{"compound": "the reactant complex of the gas-phase reaction HfCl4 + cyclo[OSiH2OSiH2OSiH2] → Hf(OSiH2OSiH2OSiH2Cl)Cl3", "system": "singlet; second reactant: a molecular model of a siloxane ring of three Si; surface modeled: silica", "method": "PBE0-D3(BJ)//ωB97X-D3(BJ)", "remark": "not checked against measurements", "ΔH(298 K) relative to separated reactants [kJ mol⁻¹]": -45.1}
{"compound": "reactant complex of the gas-phase reaction Hf(MeCp)2(CH3)2 + HOSiH2OSiH2OH → Hf(OSiH2OSiH2OH)(MeCp)(CH3)2 + MeCpH", "system": "singlet; path: direct proton transfer from the second OH; second reactant: a molecular model of a pair of neighbouring silanols; surface modeled: silica; MeCpH: 1-methylcyclopentadiene", "method": "ωB97M-V//ωB97X-D3(BJ)", "remark": "not checked against measurements", "ΔH(298 K) relative to separated reactants [kJ mol⁻¹]": -31.9}
{"compound": "reactant complex of the gas-phase ligand exchange Ir(EtCp)(cod) + Al(CH3)3 → Ir(CH3)(cod) + Al(EtCp)(CH3)2", "system": "singlet; cod: 1,5-cyclooctadiene", "method": "PBE0-D3(BJ)//ωB97X-D3(BJ)", "remark": "not checked against measurements", "ΔH(298 K) relative to separated reactants [kJ mol⁻¹]": -36.6}
{"compound": "the product complex of the gas-phase ligand exchange Co(CH2CHCH2)(CO)3 + Si2H6 → CoH(CO)3 + CH2CHCH2SiH2SiH3", "system": "singlet", "method": "PW6B95-D3(BJ)//ωB97X-D3(BJ)", "remark": "not checked against measurements", "ΔH(298 K) relative to separated reactants [kJ mol⁻¹]": -10.5}